Calculated properties

- AlIn2Sb3 in I-4m2, no. 119, neutral vacancy on the indium sublattice (VIn), supercell size: 30 atoms: DFT (PBEsol) computed gap between filled and empty levels 0.000 eV
- ordered InP0.75As0.25 in Pm, no. 6, germanium-for-phosphorus substitution (GeP) (site 3 of 3), 1 out of 12: PBE+D3 computed gap between filled and empty levels 0.000 eV
- 2H-MoS2 in P6_3/mmc, no. 194, iodine-for-sulfur substitution (IS), 25% I-doped: optB86b-vdW computed gap between filled and empty levels 0.000 eV
- TeSe5 in P1, no. 1, bromine-for-selenium substitution (BrSe) (site 5 of 5), 4% Br-doped: PBE+D4 computed gap between filled and empty levels 0.000 eV
- ordered Ga0.25Al0.75As in R3m, no. 160, cadmium-for-aluminum substitution (CdAl) (site 3 of 3), 1 out of 12: DFT (PBEsol) computed gap between filled and empty levels 0.000 eV
- ordered W0.5Mo0.5S2 in R3m, no. 160, neutral vacancy on the molybdenum sublattice (VMo), supercell size: 24 atoms: PBE+D3(BJ) (remark: doubtful: the moment doesn't fit the electron count, so bands are partly filled on this k-mesh) computed gap between filled and empty levels 0.000 eV
- GaAlPSb in Pmm2, neutral Sb-on-Ga antisite, 32-atom cell: DFT (PBE) computed gap between filled and empty levels 0.124 eV
- AlGa3InSb5 in Cm, no. 8: PBE+D4 computed gap between filled and empty levels 0.000 eV
- omeiite (OsAs2) in Pnnm, no. 58, neutral antisite arsenic on the osmium sublattice (AsOs), supercell size: 24 atoms: DFT (PBEsol) computed gap between filled and empty levels 0.000 eV
- BiSb3Se2Te4, neutral vacancy on the selenium sublattice (VSe) (next to 1 Bi and 5 Sb) in a sheet, supercell size: 20 atoms: HSEsol computed gap between filled and empty levels 0.523 eV
- ordered Ge0.875Si0.125 in P3m1, no. 156, neutral vacancy on the germanium sublattice (VGe) (site 1 of 7), supercell size: 32 atoms: RPBE computed gap between filled and empty levels 0.000 eV
- Sn2GeSeTe2 in P3m1, no. 156, neutral native selenium interstitial (Se_i), supercell size: 24 atoms: DFT (PBEsol) computed gap between filled and empty levels 0.000 eV
- Zn3Cd3S5Te in P3m1, no. 156, neutral vacancy on the sulfur sublattice (VS) (site 1 of 5), supercell size: 36 atoms: optB88-vdW computed gap between filled and empty levels 0.195 eV
- SnGe3Si8 in P1, no. 1, neutral vacancy on the silicon sublattice (VSi) (site 4 of 8), supercell size: 24 atoms: DFT (LDA) computed gap between filled and empty levels 0.000 eV
- ordered Si0.5Ge0.5 in Pmma, no. 51, neutral vacancy on the silicon sublattice (VSi), supercell size: 32 atoms: GFN1-xTB (tight binding) computed gap between filled and empty levels 0.000 eV
- ordered In0.5Ga0.5Se, zinc-for-indium substitution (ZnIn) in a sheet, 1 out of 9: DFT (LDA) computed gap between filled and empty levels 0.000 eV